First-principles data

Task: estimate the r²SCAN+U result for KNpO2(CO3) (P6_3/mmc).
Answer: energy above hull 0.0 meV/atom and density 5.38 g/cm³

Q: What does r²SCAN+rVV10 give for potassium lead chloride (K2PbCl4) (Pbam)?
A: The energy above hull is 14 meV/atom, the cohesive energy is 3.39 eV/atom, the density is 3.32 g/cm³ and the formation energy with spin-orbit coupling is -1.890 eV/atom.